Calculated properties

Crystal & Case & Method & Remark & Result \\
\hline
α-cristobalite SiO2(101) with 4.9 single silanols per nm² & reaction Ga-O-H* + SiMe3(NMe2) → Ga-O-SiMe3* + HNMe2 (next cycle's ligand exchange; following O-H* + GaMe3 → O-GaMe2* + CH4 and then O-GaMe2* + H2O → O-GaMe(OH)* + CH4 and then O-GaMe(OH)* + H2O → O-Ga(OH)2* + CH4; the grafted Ga is bonded to one O and one OH of the surface), 1.63 nm² cell & HSE06-D3(BJ)//r2SCAN+rVV10 & not checked against measurements; the starting surface has a lower form & overall reaction energy ΔE (isolated reactants → isolated products) -0.74 eV; reaction energy ΔE at the best site sampled, with reactants and products at infinite separation -0.95 eV; ΔE (separated reactants → adsorbed products, before desorption) -1.15 eV; E$_{des}$ of the gas-phase product 0.41 eV \\
amorphous HfSiO4 & reaction Si-O + CH3OH → Si-OCH3 + H-O of one molecule with one Si-O bond, at one 1.62 Å bond picked as typical, with the attacked Si bonded to 4 O, and the leaving O to 2 Si at an angle of 133° to the bond & r2SCAN+rVV10 & this method missed its lab check on reaction energies; a learned potential made the glass; other bonds change too; the search is unsure in glasses with a metal & energy of the product minus that of the free molecule plus the empty glass 0.68 eV \\